{"formula": "As on Ga's site with added H near the interface of Al2O3 on As-terminated In0.5Ga0.5As(001)", "case": "5.5 Å into the In0.5Ga0.5As from interface 1, the upper As-terminated (001) face of In0.5Ga0.5As against Al2O3", "xc": "HISS", "remark": "one site in one model; not checked against measurements", "binding energy (positive if bound) relative to a free H atom (charge 0 before and after) [eV]": 1.67, "binding energy (positive if bound) relative to a free H atom (Fermi level at the CBM of In0.5Ga0.5As) [eV]": 1.71}
{"formula": "V_N–H pair near the Si3N4/GaN heterointerface on the polar faces", "case": "5.1 Å deep in a-Si3N4 on Ga-face GaN (0001), interface 1", "xc": "r2SCAN meta-GGA", "remark": "one site in one model; includes a wider rearrangement of the stack; its rebonding leaves an atom further out short of a bond; the passivant doesn't stay bonded at the defect; its depth differs with its charge; not checked against measurements", "binding energy (positive if bound) relative to a free H atom (Fermi level at the VBM of GaN) [eV]": 3.99}
{"formula": "W on Ga's site with added H near the interface of amorphous SiO2 on β-Ga2O3(-201)", "case": "at a depth of 2.6 Å inside the β-Ga2O3, measured from interface 1", "xc": "r2SCAN meta-GGA", "remark": "one site in one model; includes a wider rearrangement of the stack; its depth differs with its charge; not checked against measurements", "binding energy (positive if bound) relative to a free H atom (charge +1 before and after) [eV]": 2.27, "binding energy (positive if bound) relative to a free H atom (Fermi level at the CBM of β-Ga2O3) [eV]": 2.27}
{"formula": "C on Si's site with added H near the interface of nitrided SiO2 on the polar faces of 4H-SiC", "case": "3.2 Å into the 4H-SiC from interface 1, the Si face, (0001), of 4H-SiC against nitrided SiO2", "xc": "HSE06 hybrid DFT", "remark": "one site in one model; the passivant doesn't stay bonded at the defect; not checked against measurements", "binding energy (positive if bound) relative to a free H atom (charge +1 before and after) [eV]": 3.83, "binding energy (positive if bound) relative to a free H atom (charge 0 before and after) [eV]": 2.74, "binding energy (positive if bound) relative to a free H atom (Fermi level at the VBM of 4H-SiC) [eV]": 3.83, "binding energy (positive if bound) relative to a free H atom (Fermi level at mid-gap of 4H-SiC) [eV]": 2.77}
{"formula": "B_Si–H complex near the SiO2/Si(001) interface (model 2)", "case": "a-SiO2 side of interface 1, d = 0.6 Å", "xc": "HISS", "remark": "one site in one model; not checked against measurements", "binding energy (positive if bound) relative to a free H atom (charge +1 before and after) [eV]": 1.34, "binding energy (positive if bound) relative to a free H atom (charge 0 before and after) [eV]": 3.13, "binding energy (positive if bound) relative to a free H atom (Fermi level at the VBM of Si) [eV]": 2.76, "binding energy (positive if bound) relative to a free H atom (Fermi level at mid-gap of Si) [eV]": 3.13, "binding energy (positive if bound) relative to a free H atom (Fermi level at the CBM of Si) [eV]": 2.97}
{"formula": "Ga vacancy with added H near the interface of amorphous HfO2 on amorphous InGaZnO4", "case": "a-InGaZnO4 side of interface 1, d = 1.0 Å", "xc": "HISS", "remark": "one site in one model; the defect moves or rebonds away from this site; not checked against measurements", "binding energy (positive if bound) relative to a free H atom (charge -2 before and after) [eV]": 5.26, "binding energy (positive if bound) relative to a free H atom (Fermi level at the CBM of amorphous InGaZnO4) [eV]": 4.07}
{"formula": "Ga vacancy-H complex in the near-interface region of Al2SiO5 on (0001) GaN", "case": "Ga-face GaN(0001)/Al2SiO5, interface no. 1, 3.5 Å on the GaN side", "xc": "HSE06 hybrid DFT", "remark": "one site in one model; includes a wider rearrangement of the stack; a broken-symmetry spin state; not checked against measurements", "binding energy (positive if bound) relative to a free H atom (charge +1 before and after) [eV]": 3.25}
{"formula": "O on N's site with added H near the interface of Al2O3 on GaN(0001)", "case": "Ga-face GaN(0001)/Al2O3, interface no. 1, 4.1 Å on the GaN side", "xc": "r2SCAN meta-GGA", "remark": "one site in one model; the passivant doesn't stay bonded at the defect; not checked against measurements", "binding energy (positive if bound) relative to a free H atom (Fermi level at the CBM of GaN) [eV]": 1.47}
{"formula": "substitutional nitrogen (N_O) with additional hydrogen near the a-Al2O3/a-In3GaZn2O8 heterointerface", "case": "a-In3GaZn2O8 side of interface 1, d = 2.4 Å", "xc": "HSE06 hybrid DFT", "remark": "one site in one model; includes a wider rearrangement of the stack; not checked against measurements", "binding energy (positive if bound) relative to a free H atom (charge +3 before and after) [eV]": 3.47, "binding energy (positive if bound) relative to a free H atom (charge +2 before and after) [eV]": 3.69}
{"formula": "O vacancy with added H near the amorphous Al2O3/amorphous SiO2 interface", "case": "a-Al2O3 side of interface 1, d = 5.2 Å", "xc": "r2SCAN meta-GGA", "remark": "one site in one model; includes a wider rearrangement of the stack; a lower structure may be missing; the passivant doesn't stay bonded at the defect; its depth differs with its charge; not checked against measurements", "binding energy (positive if bound) relative to a free H atom (Fermi level at the VBM of amorphous Al2O3) [eV]": 5.11, "binding energy (positive if bound) relative to a free H atom (Fermi level at mid-gap of amorphous Al2O3) [eV]": 2.93}
{"formula": "Al on Ga's site with added H near the interface of amorphous Al2O3 on β-Ga2O3(-201)", "case": "2.3 Å into the β-Ga2O3 from interface 1", "xc": "r2SCAN meta-GGA", "remark": "one site in one model; its depth differs with its charge; not checked against measurements", "binding energy (positive if bound) relative to a free H atom (Fermi level at the VBM of β-Ga2O3) [eV]": 4.50, "binding energy (positive if bound) relative to a free H atom (Fermi level at mid-gap of β-Ga2O3) [eV]": 2.99, "binding energy (positive if bound) relative to a free H atom (Fermi level at the CBM of β-Ga2O3) [eV]": 1.48}
{"formula": "substitutional carbon (C_O) with additional hydrogen near the a-HfO2/a-InGaZn4O7 heterointerface", "case": "a-InGaZn4O7 side of interface 1, d = 3.7 Å", "xc": "HSE06 hybrid DFT", "remark": "one site in one model; includes a wider rearrangement of the stack; the passivant doesn't stay bonded at the defect; an unsure charge correction; not checked against measurements", "binding energy (positive if bound) relative to a free H atom (charge +5 before and after) [eV]": 7.70}